First-principles data

compound	symmetry	system	functional	remark	result
WC-type tungsten mononitride	-	-	DFT (r2SCAN)	-	second-order elastic constant C13 300.0 GPa; second-order elastic constant C33 759.4 GPa; second-order elastic constant C44 137.4 GPa; Voigt-Reuss-Hill Poisson ratio ν_VRH 0.304; longitudinal sound velocity vl (polycrystalline) 6.417 km/s; isotropic aggregate VS 3.406 km/s
CaF2-type cobalt disilicide	-	+1.6% biaxial strain parallel to (001), zero out-of-plane strain	DFT (PBEsol)	without LO-TO splitting	ω_max(Γ) 330 cm^-1
MgSn5O6	P4mm	-1.2% biaxial strain in the (001) plane	MACE-MPA-0+D3(BJ) (machine-learned potential)	-	mean atomic volume 17.7 Å³ per atom
rocksalt hafnium nitride	-	-	DFT (r2SCAN)	-	average DOS within approximately ±0.2 eV of the Fermi level 0.298 states/eV per atom; mean carrier speed at the Fermi energy 11.13 10⁵ m/s